Simulation summary

## CH3C(C)CHC(C)CH3 on N/Ru(0001) at an N precoverage of 3.9 atoms/nm², 1.02 nm² cell
rev-vdW-DF2 results
remark: the layer rearranges into a higher form than its reference, and a lower one may exist; the search may have missed a lower arrangement of the layer
smallest bond length between C of the adsorbate and Ru of the surface: 1.97 Å
d_max(C-C) within the adsorbate: 1.51 Å